Simulation summary

When the elementary step Ru(acac)3* → Ru(CH3C(O)CHC(CH2)O)(acac)2* + H* on Ru(10-15) with 5.9 CO nm⁻² preadsorbed (1.69 nm² cell, acac: acetylacetonate) is calculated with RPBE//rev-vdW-DF2 (remark: any barrier to entering the layer is left out), the energy of the transition state relative to the gas-phase reactant is 2.44 eV.